Q: What does DFT-r2SCAN give for Mn at the Σ5 (310)[001] symmetric tilt grain boundary in bcc Mo (most stable site, one solute atom per 0.78 nm²)?
A: The shortest Mn-Mo distance from the solute is 2.52 Å, the Bader charge of the Mn solute is 0.16 e, the Hirshfeld magnetic moment of the Mn solute is 3.21 μB and the Voronoi volume of the Mn solute is 16.3 Å³.